ordered Cd0.75Mg0.25S0.25Se0.75 (space group P3m1); r2SCAN; θD from the mean sound velocity 202.9 K